When Hf2RuNi [P4/mmm] is calculated with PBEsol, the formation energy is -0.59 eV per atom.